Calculated properties

* BaCaCdSb₂ [Cmc2₁], uniaxially strained by +1% along [100]: PET-OMAD-S (machine-learned potential) energy relative to the unstrained cell 0.595 meV/atom, uniaxial stress, positive in tension 0.580 GPa